Within DFT (r2SCAN), SnZr2ScN2 (P6_3/mmc) is found to have a total magnetic moment per atom of 0.00 μB per atom.
The (102) surface of BaLa4Si3 (I4/mcm) was studied in DFT (r2SCAN), where its workfunction equals 2.82 eV.
W4VFeSe12 (Pm) was studied in DFT (r2SCAN), where its total magnetic moment per atom equals 0.00 μB per atom.
α-V2Zn2O7 was studied in DFT (r2SCAN), where its ΔE_f equals -2.24 eV/atom.
Al8Hg6PbTe20 (P1) was studied in r²SCAN+rVV10, where its bulk modulus equals 32 GPa.
Within DFT (r2SCAN), Fe5Ti3Ge2(11-23) (R-3m) (spin-unpolarized) (remark: may be polar) is found to have a surface energy σ of 3.02 J/m2.
Within the study of doping limits (r²SCAN+rVV10, against HSE06's band edges), CdAs2 (I4_122) is found to have a VBM-referenced Fermi energy at the hole-doping limit of 0.09 eV and an n-type doping limit below the CBM of -0.43 eV.
The (100) surface of PtRuP8F24 (Amm2) was studied in r²SCAN+rVV10 (remark: perhaps lowered by a distortion), where its surface energy σ equals 0.10 J/m2.
Within DFT (r2SCAN), InTcFe2 (I4/mmm) (remark: the magnetic order is undecided) is found to have a total magnetic moment per atom of 1.11 μB per atom.
B2 AlPd was studied in DFT (r2SCAN), where its ΔE_f equals -0.89 eV/atom. As measured, AlPd (phase not stated) has a formation enthalpy of -185 kJ/mol.
Ca3CsO (P4/nmm) was studied in DFT (r2SCAN), where its atomic volume equals 44.5 Å³/atom.
The (10-10) surface of PaGa3 (P63/mmc) was studied in DFT (r2SCAN), where its surface energy σ equals 1.31 J/m2.
PdRhBa2B2N2 (P-4m2) was studied in DFT (r2SCAN), where its atomic volume equals 16.1 Å³/atom.
CeCdF6 (R-3) was studied in DFT (r2SCAN), where its ε_∞ (r2SCAN) equals 2.28.
Within DFT (r2SCAN), ZrCdO3 (Pnma) is found to have an atomic volume of 12.6 Å³/atom.
Within DFT (r2SCAN), Sc2AsP (P63/mmc) is found to have a density of 4.08 g/cm³, an energy relative to the most stable decomposition products of 37 meV/atom, a crystal binding energy relative to isolated atoms of 5.18 eV/atom and an electronic density of states at the Fermi level N(E_F) of 0.12 per eV per atom.
KNdTe2 (R-3m) was studied in hybrid DFT (HSE06), where its density equals 4.81 g/cm³.
Within a learned potential (on structures that it relaxed and DFT didn't), Dy2Ge2O7 (Fd-3m) (ion: Cu, by: interstitial, directions: 1) is found to have a copper interstitial migration energy along the most favorable pathway (machine-learning potential) of 2.00 eV.
Fe14Si4Te5 (Cmmm) was studied in DFT (r2SCAN), where its atomic volume equals 15.8 Å³/atom.
La2Bi4Sn6O21 (I-42d) was studied in DFT (r2SCAN), where its atomic volume equals 13.9 Å³/atom.
Within DFT (r2SCAN), PbZr3C2 MAX phase is found to have an atomic volume of 16.8 Å³/atom.
Within DFT (r2SCAN), KPb7Mo8O32 (P-4) is found to have a density of 6.44 g/cm³, an energy relative to the most stable decomposition products of 19 meV/atom, a crystal binding energy relative to isolated atoms of 5.23 eV/atom and an electronic density of states at the Fermi level N(E_F) of 0.18 per eV per atom.
Within r²SCAN+rVV10, AlMgSbTe (P3m1) is found to have a calculated minimum direct band gap of 1.82 eV.
FeSnB2O6 (R-3) was studied in r²SCAN+U, where its calculated minimum direct band gap equals 2.47 eV.